{"compound": "K2PtCl4 (potassium chloroplatinite)", "space_group": "P4/mmm, #123", "method": "DFT (PBE)", "theoretical band-gap energy [eV]": 1.8}
{"compound": "Mg2ZnP2", "space_group": "P3m1, #156", "method": "hybrid DFT (HSE06)", "theoretical band-gap energy [eV]": 1.6}
{"compound": "Ti2Ru3Sb2", "space_group": "R3m, #160", "method": "hybrid DFT (HSE06)", "theoretical band-gap energy [eV]": 1.1}
{"compound": "Sc2OSe2", "space_group": "I4/mmm", "method": "DFT (r2SCAN)", "theoretical band-gap energy [eV]": 0.0}